First-principles data

Pt$_5$NiCu$_4$ (P4/mmm, tetragonal) by PBEsol → net magnetic moment μ 0.16 Bohr magnetons per atom
PdCu (R-3m) by MEAM (force field) → E − E(CsCl-type) 48.30 meV atom⁻¹